When Ge at the Si position (Ge(Si)) (next to 1 Mo, 5 Si and 4 W) in WMoSi₄ [Cmme, No. 67] (12.5% Ge-doped) is calculated with DFT-LDA, the density of states N(E) averaged over approximately EF ± 0.4 eV is 0.141 states/eV per atom.

We ran rev-vdW-DF2 on P at the Se position (P(Se)) in 1T-tantalum diselenide (biaxial ε∥ = -2.25% on (0001), 25% P) and found that its density of states N(E) averaged over approximately EF ± 0.4 eV is 0.432 states/eV per atom.